DFT results

- cubic KBaScPoO₆ (F4̄3m), element: O: r2SCAN meta-GGA energy to create one oxygen vacancy on a crystal facet -0.31 eV
- triclinic MnW₃O₁₂ (P1̄), element: O, face: (0 0 1): r2SCAN+U energy to create one oxygen vacancy on a crystal facet -1.13 eV
- Sr2Bi3FeO12 (P-1): r2SCAN meta-GGA energy to create one oxygen vacancy on a crystal facet 0.08 eV
- triclinic SrLa₁₅Ni₈O₃₂ (P1), element: O, face: (0 0 1): r2SCAN+U energy to create one oxygen vacancy on a crystal facet 3.09 eV
- monoclinic Ba₂YFeO₅ (P2₁/c): r2SCAN+U energy to create one oxygen vacancy on a crystal facet 4.87 eV
- orthorhombic KMo₂(PO₄)₃ (Pbcn): r2SCAN+U energy to create one oxygen vacancy on a crystal facet 3.42 eV
- tetragonal Ba₄Zr₃TiO₁₂ (P4/mmm): r2SCAN meta-GGA energy to create one oxygen vacancy on a crystal facet 5.59 eV
- Tl2WO6 (P321), element: O, face: (1 0 1): r2SCAN meta-GGA energy to create one oxygen vacancy on a crystal facet -0.85 eV
- orthorhombic iron sesquioxide (Imma), element: O, face: (0 0 1): r2SCAN+U energy to create one oxygen vacancy on a crystal facet 0.77 eV
- cubic Cs₂PbW₃O₁₂ (P4₃32): r2SCAN meta-GGA energy to create one oxygen vacancy on a crystal facet -1.34 eV
- monoclinic nickel(II) metavanadate (C2/m), element: O: r2SCAN+U energy to create one oxygen vacancy on a crystal facet 5.30 eV
- orthorhombic YNiWO₆ (Pna2₁), element: O: r2SCAN+U energy to create one oxygen vacancy on a crystal facet 0.14 eV
- monoclinic Fe₉O₁₄ (P2₁/c), element: O, face: (1 0 0): r2SCAN+U energy to create one oxygen vacancy on a crystal facet 1.83 eV
- zeta-vanadia, element: O: r2SCAN+U energy to create one oxygen vacancy on a crystal facet 1.91 eV
- tetragonal Zn₂PdO₄ (P4₁22), element: O: r2SCAN meta-GGA energy to create one oxygen vacancy on a crystal facet 1.63 eV
- monoclinic PbV₂O₇ (C2), element: O: r2SCAN+U energy to create one oxygen vacancy on a crystal facet -0.64 eV
- monoclinic lanthanum orthotantalate: r2SCAN meta-GGA energy to create one oxygen vacancy on a crystal facet 6.22 eV
- orthorhombic FeAuO₃ (Pnma), element: O: r2SCAN+U energy to create one oxygen vacancy on a crystal facet 1.08 eV
- monoclinic copper(II) metavanadate (C2/c): r2SCAN+U energy to create one oxygen vacancy on a crystal facet 2.47 eV
- rhombohedral PbMgO₃ (R3̄), element: O: r2SCAN meta-GGA energy to create one oxygen vacancy on a crystal facet 1.32 eV
- KBa5BiZn3Ge5O21 (P2): r2SCAN meta-GGA energy to create one oxygen vacancy on a crystal facet -0.98 eV
- CoVO4 (Cmcm), element: O, face: (1 1 2): r2SCAN+U energy to create one oxygen vacancy on a crystal facet -0.44 eV
- cubic Tm₂Ni₂O₇ (Fd3̄m), element: O: r2SCAN+U energy to create one oxygen vacancy on a crystal facet -0.45 eV
- triclinic K₂BaV₂(PO₄)₄ (P1̄), element: O, u: V 3: r2SCAN+U with 3 eV on V energy to create one oxygen vacancy on a crystal facet 4.31 eV